Calculated properties

Task: estimate the G0W0@ωB97X-D3(BJ)//ωB97X-D3(BJ) result for gaseous S(OH)(OiPr) (name: hydroxo(isopropoxo)sulfur) (remark: not checked against measurements).
Answer: binding energy of occupied level 15 (counted from the highest, with levels of like energy grouped) 22.1 eV, binding energy of occupied level 16 (counted from the highest, with levels of like energy grouped) 22.8 eV, binding energy of occupied level 17 (counted from the highest, with levels of like energy grouped) 25.3 eV, binding energy of occupied level 18 (counted from the highest, with levels of like energy grouped) 31.7 eV and binding energy of occupied level 19 (counted from the highest, with levels of like energy grouped) 32.9 eV